Computed values

Task: estimate the HSE06 result for W2SSe3 (P3m1) (remark: doubtful: it includes the strain energy of another functional's geometry).
Answer: energy relative to the P-3m1 order with 20% unlike pairs -0.748 meV/atom